Calculated properties

- LaRhGa [P4/nmm], neutral La-site vacancy, 24-atom cell, from the pure elements: DFT (PBEsol) defect formation energy 3.06 eV
- CaPdNi₂ [R-3m], neutral Ni-site vacancy, 36-atom cell, from the pure elements: r2SCAN meta-GGA defect formation energy 1.10 eV
- Y₃PS₂ [P-3m1], neutral interstitial P, 24-atom cell, from the pure elements: DFT (PBEsol) defect formation energy 2.85 eV
- RbLiCl2 [P4/nmm], neutral Rb vacancy, 32-atom cell, from the pure elements: r2SCAN+rVV10 (remark: doubtful: it includes the strain energy of another functional's geometry) defect formation energy 5.89 eV
- Cd₆HgTe₇ [R3m], neutral Cd-site vacancy (site 6 of 6), 42-atom cell, from the pure elements: HSE06 hybrid DFT (remark: doubtful: it includes the strain energy of another functional's geometry) defect formation energy 3.38 eV
- HfPt₆Ag [P4/mmm], neutral antisite Ag on the Pt sublattice (next to 2 Ag, 2 Hf and 8 Pt), 32-atom cell, from the pure elements: r2SCAN+SOC (remark: doubtful: it includes the strain energy of another functional's geometry) defect formation energy 0.55 eV
- BaOsBiO₆ [P312], neutral interstitial H, 27-atom cell, from the pure elements: DFT (PBEsol) defect formation energy 1.08 eV
- Hf₃Si₂ [P4/mbm], neutral interstitial Hf, 30-atom cell, Hf-rich: r2SCAN meta-GGA (remark: doubtful) defect formation energy 6.00 eV
- CsPbIrH₆ [P3m1], neutral Pb-site vacancy, 72-atom cell, from the pure elements: r2SCAN meta-GGA defect formation energy 2.19 eV
- Cd₂ZnTe₃ [Pm], neutral Te-site vacancy (site 4 of 6), 24-atom cell, from the pure elements: r2SCAN meta-GGA defect formation energy 2.91 eV
- Sr2Zn5Sn3 [P4mm], neutral Sr vacancy (next to 4 Sn and 12 Zn), 30-atom cell, from the pure elements: PET-MAD-S 1.6 (machine-learned potential) defect formation energy 3.24 eV
- Sc₂TeS [P6₃/mmc], neutral interstitial O, 32-atom cell, from the pure elements: HSE06 hybrid DFT (remark: doubtful: it includes the strain energy of another functional's geometry) defect formation energy -3.04 eV
- MgAu₅Bi [P4/mmm], neutral interstitial Au, 28-atom cell, from the pure elements: DFT (PBEsol) defect formation energy -0.34 eV
- Ag5InF8 [C2/m], neutral F vacancy (site 1 of 3), 28-atom cell, from the pure elements: r2SCAN meta-GGA defect formation energy 3.87 eV
- Sc2GaAl2N5 [Imm2], neutral Ga interstitial, 50-atom cell, from the pure elements: DFT-LDA (remark: doubtful: it includes the strain energy of another functional's geometry) defect formation energy 5.65 eV
- Ag₃Cu₂Al₃ [P3m1], neutral antisite Al on the Cu sublattice (next to 3 Al and 9 Cu), 32-atom cell, from the pure elements: HSE06 hybrid DFT (remark: doubtful: it includes the strain energy of another functional's geometry) defect formation energy -0.08 eV
- Sc₅SbTe₅ [P-1], neutral Sc-site vacancy (site 3 of 3), 33-atom cell, from the pure elements: r2SCAN meta-GGA defect formation energy 1.50 eV
- Zn₃S₂Te [Imm2], neutral antisite S on the Te sublattice, 30-atom cell, from the pure elements: DFT (PBEsol) defect formation energy -0.86 eV
- InGa₆As₄Sb₃ [P1], neutral As-site vacancy (site 4 of 4), 28-atom cell, from the pure elements: HSE06 hybrid DFT (remark: doubtful: it includes the strain energy of another functional's geometry) defect formation energy 3.15 eV
- Sc₄IrCo₂ [R-3m], neutral Co-site vacancy, 28-atom cell, from the pure elements: HSE06 hybrid DFT (remark: doubtful: it includes the strain energy of another functional's geometry) defect formation energy 0.04 eV
- Hf4MoC3N2 [R-3m], neutral Hf vacancy (site 1 of 2), 30-atom cell, from the pure elements: SG4 (remark: doubtful: it includes the strain energy of another functional's geometry) defect formation energy 6.08 eV
- WMo₂VSe₈ [P3m1], neutral Se-site vacancy (site 5 of 8), 36-atom cell, from the pure elements: PET-OMat-S (machine-learned potential) (remark: doubtful: it includes the strain energy of another functional's geometry) defect formation energy 2.87 eV
- Y4BiAs2Se [P2/m], neutral As vacancy (site 1 of 2), 32-atom cell, from the pure elements: DFT (PBEsol) defect formation energy 3.84 eV
- K₃Nb₂BiO₉ [P-3m1], neutral K-site vacancy (site 2 of 2), 30-atom cell, from the pure elements: MACE-MPA-0+D3(BJ) (machine-learned potential) defect formation energy 4.68 eV